Calculated properties

1. Y3MnAl3Ge2 in P-62m, (10-10) surface, 11.9 Å film: PBEsol (remark: not the ground state) net magnetization 0.27 Bohr magnetons per atom
2. IrK2Cl2Br4 in C2/m: vdW-DF-cx net magnetization 0.00 Bohr magnetons per atom
3. PdNi4, (110) film, about 8 Å thick ({210} on the underlying cubic axes), with Co for the outermost Ni: HSEsol net magnetization 0.99 Bohr magnetons per atom
4. Cr3KCs2Te6 in C2/m: r2SCAN net magnetization 0.75 Bohr magnetons per atom